{"formula": "amorphous In-Ga-Zn-O (In:Ga:Zn = 2:3:1)", "case": "17 O atoms (those within 4 Å of the defect) at an O vacancy holding one H (charge -1; as H on metal; the missing O was bonded to 2 In and 2 Ga; nearest metals In at 1.6 Å, In at 2.1 Å, Ga at 2.2 Å, Ga at 2.3 Å and Zn at 3.4 Å)", "xc": "r2SCAN", "remark": "not checked against measurements; a learned potential made the glass; metals trap two of the electrons, and in HSE06 such forms are almost never as stable as charge +1; without the cell's charged background, about 0.2 eV higher per unit of positive charge", "mean initial-state O 1s binding-energy shift (relative to the same atoms without the defect) [eV]": -0.06}
{"formula": "*H2O → *OH + *H on CH2CHCH2*-precovered Ir(211), 1.8 CH2CHCH2* nm⁻²", "case": "surface cell area 1.09 nm²", "xc": "rev-vdW-DF2", "remark": "this method missed its lab check on clean surfaces' barriers", "activation barrier from the adsorbed reactant [eV]": 0.47, "reverse activation barrier from the separately adsorbed products [eV]": 1.21, "energy of the transition state less that on the clean surface, both relative to the gas [eV]": 0.01}
{"formula": "NH2 on α-quartz SiO2(0001) with 9.7 F per nm²", "case": "associative (non-dissociative) adsorption at 0.70 nm⁻²", "xc": "rev-vdW-DF2//r²SCAN+rVV10", "remark": "not checked against measurements", "adsorption energy (negative if bound) [eV]": -0.43}
{"formula": "the gas-phase reaction Ru(cymene) + Si(OH)3(Si(OH)3) → Ru(Si(OH)3)2(cymene)", "case": "second reactant: a molecular model of an oxygen vacancy, which is an Si-Si bond; surface modeled: silica; cymene: p-cymene", "xc": "ωB97X-D3(BJ) (ωB97X-V for some structures)", "activation entropy at 298 K and 1 bar (from separated reactants, singlet path) [J/(mol K)]": -239.5, "zero-point contribution to the activation enthalpy (from separated reactants, singlet path) [kJ/mol]": 9.2}
{"formula": "wurtzite GaN", "sg": "P63mc", "case": "Sc on Ga's site next to interstitial N, net spin 2 μB at charge +1 and 1 μB at charge 0", "xc": "HSE06", "remark": "such barriers missed their lab check, and real ones can be far lower", "Marcus capture barrier (electron capture at charge +1) [eV]": 0.11, "Marcus capture barrier (hole capture at charge 0) [eV]": 0.02}
{"formula": "amorphous In-Ga-Zn-O (In:Ga:Zn = 1:4:1)", "case": "Ga atom (bonded to 4 O; 3.31 Å from the defect) at an O vacancy (charge +2; the missing O was bonded to 3 Ga; nearest metals Ga at 1.6 Å, Ga at 2.3 Å, Ga at 3.0 Å, Ga at 3.2 Å and Ga at 3.3 Å)", "xc": "r2SCAN", "remark": "such values missed their lab check; a learned potential made the glass; includes a lasting rearrangement of the glass", "quadrupole coupling C_Q of ⁷¹Ga [MHz]": 24.2, "field-gradient asymmetry η": 0.25}
{"formula": "interstitial O near the interface of amorphous Al2O3 on amorphous InGaZn4O7", "case": "0.7 Å into the amorphous Al2O3 from interface 1, bonded to 1 Al + 3 Zn at charge +1, bonded to 1 Al + 1 Ga + 1 Zn at charge -2", "xc": "HSE06", "remark": "one site in one model; shallow levels aren't counted; the defect moves or rebonds away from this site; its depth differs with its charge", "stable charge with the Fermi level at the VBM of amorphous InGaZn4O7 [e]": 1, "stable charge with the Fermi level at the CBM of amorphous InGaZn4O7 [e]": -2}
{"formula": "corundum (Al2O3)", "case": "substitutional C on the Al site adjacent to substitutional Ga on the Al site (C_Al–Ga_Al), charge +3, C1 symmetry, local vibrational mode: the 2nd highest of 3", "xc": "r2SCAN", "share of the mode's kinetic energy (on the defect's C)": 0.74, "share of the mode's kinetic energy (on an O 1.30 Å from the defect's C, the higher in share of 2 such)": 0.13, "share of the mode's kinetic energy (on an O 1.30 Å from the defect's C, the lower in share of 2 such)": 0.09, "angle of the motion from the c axis (for the defect's C) [degrees]": 88}
{"formula": "amorphous SiO2 on amorphous InGaZnO4", "case": "Si atom (bonded to 4 O at 1.57 to 1.77 Å; 2.8 Å from the defect's centre; 4.6 Å into the amorphous SiO2 from the interface) at an O vacancy (charge +2; 3.2 Å into the amorphous SiO2 from the interface) in a stack", "xc": "HSE06", "remark": "one small model of the interface; includes a wider rearrangement of the stack; atoms move off their sites", "intrinsic-atomic-orbital (IAO) charge of Si (ground state) [e]": 1.84}
{"formula": "the aqueous cleavage of the Si-N bond of Si(NH2)2(OH)-NH2 (a cluster model of silicon nitride) by H2F3⁻", "case": "3 further explicit waters, etchant at 1 mol/L, associative path", "xc": "ωB97M-V/C-PCM//B3LYP-D4", "remark": "this method missed its lab check; the change with temperature is unreliable; ωB97M-V's Si-N barriers are far below those from measured etch rates", "log10 of the Eyring rate per bond in s⁻¹ (80 °C, 1 mol/L of etchant)": 7.0}
{"formula": "single-layer ZrS2 stacked on polar single-layer Ga2Se3 with the α-In2Se3 structure", "case": "ZrS2 (1×1) on the four-coordinate face of the polar monolayer (1×1), the latter strained to match and polarized toward the interface", "xc": "r²SCAN+rVV10", "remark": "not checked against measurements; rough, as the gap is nearly or fully closed", "electrostatic potential step (vacuum above minus below) [V]": 0.832}
{"formula": "clean (10-10) surface of wurtzite ZnO", "case": "surface Zn atom (bonded to 3 O, and to Cl of the adsorbate; 0.1 Å below the adsorbate-free surface's top heavy atom; one of 2 alike) beside intact adsorbed HfCl4, adsorbate coverage of 0.75 per nm²", "xc": "r²SCAN+rVV10", "shortest bond length Zn-O [Å]": 1.90, "longest bond length Zn-O [Å]": 2.07, "bond length Zn-Cl (to the adsorbate) [Å]": 2.34}
{"formula": "a-InGaZnO4 at a low density of 5.24 g/cm³", "case": "O atom (bonded to 1 In and 2 Ga; 3.00 Å from the defect) at an O vacancy holding one H (charge -1; as H on metal; the missing O was bonded to 1 In, 1 Ga and 1 Zn; nearest metals Ga at 1.5 Å, Zn at 1.7 Å, In at 2.3 Å, Zn at 3.0 Å and Zn at 3.3 Å)", "xc": "HSE06 on r²SCAN geometries", "remark": "such values missed their lab check; a learned potential made the glass; it may ionize in a larger cell; metals trap two of the electrons, and in HSE06 such forms are almost never as stable as charge +1", "quadrupole coupling C_Q of ¹⁷O [MHz]": 5.27}
{"formula": "F diffusion along the Σ9 (114)[1-10] symmetric tilt grain boundary in bcc W", "xc": "PBEsol", "remark": "the same calculation in r2SCAN missed its lab check", "migration barrier of the interstitial F (along [1-10]) [eV]": 0.87, "migration barrier of the interstitial F (along [22-1]) [eV]": 3.86}
{"formula": "first transition state in the aqueous cleavage of the Ge-O bond of Ge(GeH3)2(OH)-OGeH3 (a cluster model of germanium's native oxide) by H3PO4", "case": "3 further explicit waters, etchant at 1 mol/L, associative path; at this point: Ge-O forms and H transfer", "xc": "ωB97M-V/SMD//B3LYP-D4", "Ge-O Wiberg bond order (bond to the leaving group)": 0.71, "intrinsic atomic orbital charge on the central Ge [e]": 0.85, "intrinsic atomic orbital charge on the leaving O [e]": -0.87, "Ge-O Wiberg bond order (forming bond)": 0.16}
{"formula": "the reaction CH3OH* → CH2OH* + H* on Ru(0001) precovered with 5.9 Cl per nm²", "case": "1.02 nm² cell", "xc": "harmonic transition-state theory on r²SCAN+rVV10//rev-vdW-DF2", "remark": "the same calculation in rev-vdW-DF2 missed its lab check on clean surfaces' barriers; any barrier to entering the layer is left out", "log10 of the reaction probability per collision from the gas (300 °C, if the layer doesn't block it)": -2.5}
{"formula": "amorphous HfO2 with a surface OH density of 6.7 nm⁻²", "case": "band of the antisymmetric Hf-O stretch of O bonded to two Hf (mixed with the bend of OH bonded to two Hf; one mode per cell) at the reacting site after the step O-H* + HfCl4 → O-HfCl3* + HCl, cell area 1.2 nm²", "xc": "rev-vdW-DF2", "remark": "such values missed their lab check in r2SCAN+rVV10; one small patch, and a learned potential made the glass; the product may have lower forms", "harmonic wavenumber [cm-1]": 775}
{"formula": "the reaction CH3I* → CH3* + I* on Al-terminated Ni2Al3(10-11)", "xc": "r²SCAN+rVV10//rev-vdW-DF2", "remark": "not checked against measurements", "reaction energy (each species adsorbed separately) [eV]": -2.63}
{"formula": "C-type Sc2O3", "case": "missing O atom adjacent to H in an interstitial position (v_O–H_i), charge state -1", "xc": "r2SCAN", "remark": "such values missed their lab check", "initial-state O 1s binding-energy shift from the perfect crystal (one atom 3.6 Å from the defect's centre, the lower in value of 2 sorts there) [eV]": -0.21, "initial-state O 1s binding-energy shift from the perfect crystal (one atom 3.6 Å from the defect's centre, the higher in value of 2 sorts there) [eV]": -0.13}
{"formula": "HNMe2 adsorbed on fluorinated hexagonal La2O3(0001), with 15.0 F per nm²", "case": "associative (non-dissociative) adsorption at 0.83 nm⁻²", "xc": "r²SCAN+rVV10", "remark": "one of several forms of this termination; the surface is metastable, as it has a lower form", "deformation energy of the surface [eV]": 0.09, "deformation energy of the adsorbate [eV]": 0.01, "interaction energy of the deformed adsorbate and surface [eV]": -1.25, "nonlocal dispersion term of the adsorption energy [eV]": -0.23}
{"formula": "polar orthorhombic (Pca21) ZrO2 with Sr on 3.12% of the cation sites, compensating vacancies on 1.56% of the O sites and uncompensated vacancies on 3.12% of the O sites", "case": "stress-free, one quasi-random Zr31SrO61 cell, uniform polarization reversal with the polar and spacer layers swapping roles", "xc": "LDA", "remark": "not checked against measurements", "switching barrier [meV per formula unit]": 36.8, "energy of the reversed state relative to the start, with the dopants left in place [meV per formula unit]": 28.8, "spontaneous polarization (half the charge switched along c) [μC/cm²]": 49.1}
{"formula": "SrTiO3(001) (tetragonal, SrO-terminated), starting from the bare surface, with 9.9 O per square nanometre exchanged for 2 F apiece", "case": "1.21 nm² surface cell", "xc": "r²SCAN+rVV10", "remark": "a rebuilt layer, which a real surface needn't reach", "mean Bader charge (added F bonded to 3 Sr) [e]": -0.86, "mean F-Sr bond length (added F bonded to 3 Sr) [Å]": 2.484}
{"formula": "Ge(111) with one F bonded to every outermost Ge atom", "case": "etch step Cl2(g) → Cl (on its neighbour Ge) + Cl (on the site's own Ge), with the surface's Ge-Ge (the named bond) parted (the first reaction of Cl2 near the Ge-Ge back bond of (*Ge)2GeF2; once the site has reacted with 1 F2), 1.25 nm² surface cell", "xc": "RPBE//r²SCAN+rVV10", "remark": "r2SCAN+rVV10 missed its lab check on barriers; an adsorbed atom starts beneath the surface; another bond may react more easily", "activation barrier (from the adsorbed state) [eV]": 0.69, "transition-state energy (relative to the separated reactants) [eV]": 0.95, "reverse barrier [eV]": 1.75, "overall barrier (largest rise from any state to a later one) [eV]": 0.95}
{"formula": "hydroxylated rutile SnO2(110) with 4.7 terminal OH and 4.7 bridging OH per nm²", "case": "reaction O-H* + SnBr4 → O-SnBr3* + HBr (first ligand exchange), 1.29 nm² surface cell", "xc": "RPBE//r²SCAN+rVV10", "remark": "r2SCAN+rVV10 missed its lab check on barriers; a lower path may exist; sensitive to the slab's thickness", "activation barrier (from the adsorbed state) [eV]": 1.29, "transition-state energy (relative to the separated reactants) [eV]": 1.99, "reverse barrier (from the adsorbed products) [eV]": 0.83, "overall barrier (largest rise from any state to a later one, desorption included) [eV]": 1.99}
{"formula": "borophosphosilicate glass (BPSG) with 3 B and 2 P atoms per 14 Si atoms (Si28B6P4O75 cell)", "case": "reaction Si-O + CH3OH → Si-OCH3 + H-O of one molecule with one Si-O bond, lowest obtained in a survey of bonds of the same type", "xc": "r²SCAN+rVV10", "remark": "this method missed its lab check on reaction energies; the glass is a bond-switching model", "reaction energy (from the free gas and the empty glass, negative if favourable) [eV]": -0.74}
{"formula": "reaction Ru(CO)2* → Ru(CO)* + CO* on Ru/Si-terminated CsCl-type RuSi(110) precovered with 8.2 SiCl per nm²", "case": "surface cell area 0.97 nm²", "xc": "RPBE//rev-vdW-DF2", "remark": "the layer has a lower arrangement that the search missed; the barrier may be too high, as the path starts above the reactants' lowest state; the surface itself rearranges; the layer rearranges into a higher form than its reference, and a lower one may exist; the search may have missed a lower arrangement of the layer; the layer is metastable; no saddle was found on the path", "energy of the proposed path's top less that on the clean surface, both relative to the gas [eV]": 1.18}
{"formula": "amorphous In-Ga oxide (In:Ga = 1:1)", "case": "O atom (bonded to 2 In and 1 Ga at 1.77 to 2.15 Å), defect-free, quenched sample 5", "xc": "r2SCAN", "remark": "such values missed their lab check; a learned potential made the glass", "quadrupole coupling C_Q of ¹⁷O [MHz]": 5.57, "field-gradient asymmetry η": 0.32}
{"formula": "O vacancy near the interface of amorphous HfO2 on monolayer WS2", "case": "3-coordinated site (all Hf) in amorphous HfO2, 2.2 Å away from interface 2", "xc": "TASK", "remark": "one site in one model; shallow levels aren't counted; a lower structure may be missing", "stable charge across the gap of monolayer WS2 [e]": 2}
{"formula": "Mo3Si", "sg": "Pm-3n, No. 223", "case": "free-standing 0.43 nm diameter [110] nanowire, modeled as a periodic Mo5Si2 cell of 7 atoms", "xc": "PBEsol + non-self-consistent spin-orbit coupling on rescaled r²SCAN geometries", "remark": "functionals differ widely on its moments", "density of states at the Fermi level (broadened, with the Fermi level inside its gap) [states/(eV atom)]": 0.0002}
{"formula": "an extra Ti atom in organosilicate glass (SiCOH) with one methyl group to each Si", "case": "charge +2, Fermi level at mid-gap, mean over cells' lowest sites", "xc": "r²SCAN+rVV10 on r²SCAN geometries", "remark": "not checked against measurements; the glass is a bond-switching model", "solution energy (against bulk Ti) [eV]": 2.21, "solution energy (against a free Ti atom) [eV]": -2.66}
{"formula": "slab of GaN with SiO2-covered polar faces", "case": "Si atom (bonded to 3 O at 1.57 to 1.67 Å and 1 N at 1.80 Å; 2.1 Å from the defect's centre; 1.1 Å into the amorphous SiO2 from the interface at the N face (000-1) of GaN) at an O vacancy (charge +2; 1.3 Å into the amorphous SiO2 from the interface at the N face (000-1) of GaN) in a stack", "xc": "HSE06", "remark": "one small model of the interface; includes a wider rearrangement of the stack", "intrinsic-atomic-orbital (IAO) charge of Si (ground state) [e]": 1.70}
{"formula": "O vacancy with added N near the amorphous Al2O3/amorphous InGaZnO4 interface", "case": "in the amorphous InGaZnO4, 6.4 Å away from interface 1", "xc": "TASK", "remark": "one site in one model; a metastable level in HSE06; the glass itself may hold the carrier; the passivant doesn't stay bonded at the defect; includes a wider rearrangement of the stack; an unsure charge correction; its depth differs with its charge; the same calculation in HSE06 missed its lab check", "transition level above valence band of amorphous InGaZnO4 (+5/+4) [eV]": 0.27}